{"compound": "monoclinic ordered Rb1.5Li0.5NpS3", "space_group": "C2/m", "method": "r2SCAN+rVV10", "VBM-referenced center of mass of the occupied S 3p partial DOS [eV]": -1.82}
{"compound": "HfMnIn5", "space_group": "P4/mmm", "method": "r2SCAN + spin-orbit coupling", "magnetic anisotropy constant K [MJ/m³]": -1.83, "magnetocrystalline anisotropy (MCA) [meV per magnetic atom]": -1.8}
{"compound": "FeAsP", "space_group": "P21/c", "method": "r2SCAN shifted to the HSE06 gap", "refractive index at 589 nm in a direction 6° from the a axis": 4.44, "589 nm index of refraction with vibration direction nearly normal to (001)": 4.67, "b-axis refractive index at 589 nm": 5.24}
{"compound": "triclinic Ag3MgAs2O8", "space_group": "P1", "method": "r2SCAN", "me* at 14° from [1−10] [m0]": 2.3, "me* at 23° from [110] [m0]": 4.3, "electron effective mass at 17° from the c axis [m0]": 12}
{"compound": "BaGdCo2O5", "space_group": "P4/mmm", "method": "r2SCAN+U", "average Bader charge of Ba [e]": 1.57, "average Bader charge of Gd [e]": 2.16, "average Bader charge of Co [e]": 1.38, "average Bader charge of O [e]": -1.30}
{"compound": "monoclinic FeCa2N2", "space_group": "C2/m", "method": "r2SCAN", "effective mass of holes in the a direction [m0]": 1.0, "hole effective mass along the b axis [m0]": 3.2, "hole effective mass mh* normal to the (001) plane [m0]": 48}
{"compound": "orthorhombic BeBaCl4", "space_group": "Pnna", "method": "r2SCAN+rVV10", "shortest Be–Cl bond length [Å]": 2.02, "shortest Ba–Cl bond length [Å]": 3.14}
{"compound": "BiNiO3", "space_group": "R3", "method": "r2SCAN+U", "6s-projected local density of states at the Fermi level per eV per bismuth atom": 0.062, "6p-projected local density of states at the Fermi level per eV per bismuth atom": 0.014, "3d-projected local density of states at the Fermi level per eV per nickel atom": 0.11, "2p-projected local density of states at the Fermi level per eV per oxygen atom": 0.18}